DFT results

zirconium tungsten oxide ZrWO₅ (Cc, monoclinic) | LDA | average distance between Zr and its 6 nearest neighbours: 2.112 Å
hafnium zirconium tin oxide Hf₂ZrSnO₈ (Cm, monoclinic) | PBE | average distance between Zr and its 6 nearest neighbours: 2.108 Å | average distance between Sn and its 6 nearest neighbours: 2.094 Å
hafnium zirconium titanium oxide Hf₂ZrTiO₈ (C222, orthorhombic) | r2SCAN | average distance between Zr and its 6 nearest neighbours: 2.092 Å
hafnium zirconium indium carbide HfZr₂In₃C₆ (Pm, monoclinic) | PBEsol | average distance between Zr and its 6 nearest neighbours: 2.322 Å | average distance between Hf and its 6 nearest neighbours: 2.316 Å